Calculated properties

formula, case, method, remark, result
first intermediate in the aqueous cleavage of the Si-N bond of Si(OH)3-NHCH3 (a cluster model of SiCN) by water (helped by H3PO4), "3 further explicit waters, etchant at 1 mol/L, associative path; at this point: adduct", B3LYP-D4/C-PCM, -, Si–N distance to the leaving group 1.941 Å
Ti→Ni substitution (Ti in place of Ni) at the Σ3 (112)[1-10] symmetric tilt GB in CsCl-structure NiAl, one solute atom per 0.80 nm², RPBE, not checked against measurements, "solute-induced change in the work of separation per solute atom in the Rice-Wang model, lowest-energy site on either fracture surface (negative = embrittling) -0.18 eV"